DFT results

antipolar orthorhombic (Pbca) HfO2 with Gd on 12.5% of the cation sites and compensating vacancies on 3.12% of the O sites, clamped to the polar phase's (111) plane at -2% biaxial strain, in its own lowest orientation, one quasi-random Hf28Gd4O62 cell; r2SCAN+rVV10; ECN of Gd: 6.9; average length of bonds to Gd: 2.309 Å; ECN of Hf: 6.6; average length of bonds to Hf: 2.116 Å; ECN of O: 3.4; average length of bonds to O: 2.129 Å